Computed values

pristine (100) surface of TiN, reaction MoCl5 → MoCl4* + Cl* at a full inhibitor layer of iodoethane (bound by EtI → C2H5* + I*; 1.7 per nm²), less one molecule per cell,, 10 Pa gas pressure, 1.78 nm² cell by transition-state theory on r²SCAN+rVV10 (remark: not checked against measurements; an unconfirmed saddle; its electronic state is in doubt; the inhibitors move aside, over an unknown barrier; with estimated vibrations) -> Arrhenius activation energy referenced to the adsorbed state at 400 °C 1.12 eV, log10(A / s⁻¹) for the reaction from the adsorbed state at 400 °C 13.2, log10(k/s⁻¹) from the adsorbed state at 400 °C 4.8, log10(k_rev/s⁻¹) at 400 °C 3.4, log10(r_fwd / s⁻¹) per site at 400 °C, reverse reaction neglected 4.0
a-Si₂N₂O (NH₂: 1.7 nm⁻², OH: 3.4 nm⁻², NH: 3.4 nm⁻²), reaction Ru(dmbd)(CO)3 → Ru(dmbd)(CO)2* + CO (Ru(dmbd)(CO)3 = tricarbonyl(2,3-dimethylbutadiene)ruthenium), 10 Pa gas pressure, 1.18 nm² cell by transition-state theory on optB88-vdW//r²SCAN+rVV10 (remark: r2SCAN+rVV10 missed its lab check on sticking probabilities; its edge-sharing tetrahedra may be unusually reactive; one patch of a glass that a learned potential made; the slab has a lower form) -> Arrhenius activation energy referenced to the adsorbed state at 250 °C 1.62 eV, log10(k/s⁻¹) from the adsorbed state at 250 °C -2.4, log10(k_rev/s⁻¹) at 250 °C 10.3, log10 γ (γ = reaction probability per collision) at 250 °C -12.6
β-Si3N4(0001) with 6.0 OH and 6.0 NH per nm², carrying the product of O-H* + Mo(NMe2)4 → O-Mo(NMe2)3* + HNMe2, reaction Mo(NMe2)3* + H2 → MoH(NMe2)2* + HNMe2, 1.50 nm² cell, gas at 10 Pa by transition-state theory on optB88-vdW//r²SCAN+rVV10 (remark: not checked against measurements; a bond of the adsorbed molecule is much longer than in the gas; the precursor's own reaction is doubtful; the slab has a lower form) -> Arrhenius activation energy referenced to the adsorbed state at 250 °C 1.08 eV, log10(k/s⁻¹) from the adsorbed state at 250 °C 3.0
amorphous Ta₂O₅ with 4.7 OH/nm², reaction C2H5O* + H2O → EtOH + OH* at a full inhibitor layer of ethanol (bound by EtOH + OH* → C2H5O* + H2O; 4.7 per nm²), 10 Pa gas pressure, 1.27 nm² cell by transition-state theory on ωB97M-V//r²SCAN+rVV10 (remark: r2SCAN+rVV10 missed its lab check on layers' densities and losses; one patch of a glass that a learned potential made; the slab has a lower form) -> Arrhenius activation energy referenced to the adsorbed state at 250 °C 0.62 eV, log10(k/s⁻¹) from the adsorbed state at 250 °C 6.6, log10(k_rev/s⁻¹) at 250 °C 9.9, activation energy from the local Arrhenius slope for gaseous product desorption at 250 °C 0.60 eV, log10(k_des/s⁻¹) of the gaseous product at 250 °C 11.9, log10 γ (γ = reaction probability per collision) at 250 °C -4.5
hydroxylated rutile SnO2(110), with 4.7 terminal OH and 4.7 bridging OH per nm², reaction O-[C3H9Si]* + HfCl4 → O-HfCl3* + [C3H9Si]Cl at a full inhibitor layer of (dimethylamino)trimethylsilane (bound by SiMe3(NMe2) + H* → SiC3H9* + C2H7N; 2.3 per nm²), 1.29 nm² cell, gas at 10 Pa by transition-state theory on optB88-vdW//r²SCAN+rVV10 (remark: not checked against measurements; from a constrained structure, not a true saddle; sensitive to the slab's thickness; the top may be a constrained point on the way into the layer; with estimated vibrations) -> Arrhenius activation energy referenced to the adsorbed state at 250 °C 1.30 eV, log10(k/s⁻¹) from the adsorbed state at 250 °C -0.9, log10(k_rev/s⁻¹) at 250 °C 2.6, log10 γ (γ = reaction probability per collision) at 250 °C -14.7
(2×1)-reconstructed Si(100) with each dimer capped by one OH and one H (OH groups all on the same side of the row), reaction Ru(tmm)(CO)3 → Ru(tmm)(CO)2* + CO (Ru(tmm)(CO)3 = tricarbonyl(trimethylenemethane)ruthenium), 10 Pa gas pressure, 1.18 nm² cell by transition-state theory on ωB97M-V//r²SCAN+rVV10 (remark: r2SCAN+rVV10 missed its lab check on sticking probabilities) -> Arrhenius activation energy referenced to the adsorbed state at 250 °C 1.67 eV, log10(k/s⁻¹) from the adsorbed state at 250 °C -3.1, log10(k_rev/s⁻¹) at 250 °C 6.9, log10 γ (γ = reaction probability per collision) at 250 °C -15.7
bare Ru(0001) surface, reaction Ru(EtCp)2 → C14H17Ru* + H* (by C-H scission; Ru(EtCp)2 = bis(ethylcyclopentadienyl)ruthenium) at a full inhibitor layer of pinacolborane (bound by HBpin → BC6H12O2* + ½ H2; 2.5 per nm²), 10 Pa gas pressure, 1.57 nm² cell by transition-state theory on optB88-vdW//r²SCAN+rVV10 (remark: not checked against measurements; with estimated vibrations) -> Arrhenius activation energy referenced to the adsorbed state at 250 °C 1.71 eV, log10(k/s⁻¹) from the adsorbed state at 250 °C -3.6, log10(k_rev/s⁻¹) at 250 °C 7.2, log10 γ (γ = reaction probability per collision) at 250 °C -15.2
methylated amorphous SiO2 (a model of SiOCH), with 2.8 Si-CH3 and 1.4 OH per nm², carrying the product of O-H* + Ru(EtCp)(NC4H4) → O-Ru(EtCp)* + pyrrole, reaction Ru(EtCp)* + H2 → RuH(EtCp)* + H* (with that H on an atom that held the fragment), 1.45 nm² cell, gas at 10 Pa by transition-state theory on rev-vdW-DF2//r²SCAN+rVV10 (remark: not checked against measurements; one patch of a glass that a learned potential made; the reference surface relaxed to a lower form; the slab may have a lower form) -> Arrhenius activation energy referenced to the adsorbed state at 250 °C 0.97 eV, log10(k/s⁻¹) from the adsorbed state at 250 °C 3.7, log10(r_fwd / s⁻¹) per site at 250 °C, reverse reaction neglected -3.2